DFT results

AsN<sub>7</sub>Ni<sub>4</sub> [No. 146]
functional: r2SCAN
volume: 9.4 Å³ per atom

Al<sub>2</sub>As<sub>2</sub>InSb [No. 8]
functional: r2SCAN
m<sub>h</sub>* (harmonic average over directions): 0.188 m_e
shear modulus (VRH average): 35.05 GPa
aggregate Young's modulus Y (VRH): 88.59 GPa
ν<sub>VRH</sub>: 0.264
estimated Vickers hardness (empirical correlation): 5.293 GPa

Li3MgPt4Zn4 [Cm]
functional: HSE06
ΔE<sub>f</sub>: -0.65 eV per atom

Nb<sub>2</sub>O<sub>9</sub>Pb<sub>3</sub>Zr [No. 164]
functional: PBEsol
ΔE<sub>f</sub>: -2.19 eV per atom